DFT results

* Te$_{2}$Se (P6$_{3}$mc), +3% uniaxial strain along [1-100]: PET-OMat-S+D3(BJ) (machine-learned potential) (remark: without LO-TO splitting) top zone-centre optical mode 204 cm^-1
* iron(III) niobate (Pnc2): r2SCAN meta-GGA (remark: not the ground state) min. optical phonon freq. at Γ (imag. as negative) 124.4 cm^-1